formula; space group; case; method; remark; result
Mo3Ru2Ni; P-6m2; -; SevenNet-0 (machine-learned potential); -; "C11 244.5 GPa; C12 281.8 GPa; C13 205.6 GPa; C33 355.3 GPa; C44 33.42 GPa"
Hf2WAl3; R-3m; +3% uniaxial strain along [0001]; DFT (r2SCAN); -; atomic volume 17.7 Å³/atom
PbSnSSe; P2/m; -1.6% biaxial strain in the (010) plane; DFT (r2SCAN); without LO-TO splitting; maximum zone-center phonon frequency (no LO-TO splitting) 207 cm⁻¹
CdZn4S2Te3; R3m; -; DD-RSH-CAM; -; calculated VBM–CBM gap 1.69 eV
Rb2KTeH; P4/mmm; +1% uniaxial strain along [100]; hybrid DFT (HSE06); -; calculated VBM–CBM gap 3.22 eV
ZrNbSb; I4/mmm; +2% biaxial strain in the (100) plane; r2SCAN+D3(BJ)+SOC; -; atomic volume 21.0 Å³/atom
TlZnInI2Br4; C2; -; DFT (r2SCAN); -; average Zn-site bond length (6 nearest neighbors) 2.707 Å
yttrium hypocarbide; P-3m1; -; hybrid DFT (HSE06); doubtful: it includes the strain energy of another functional's geometry; formation energy -0.39 eV per atom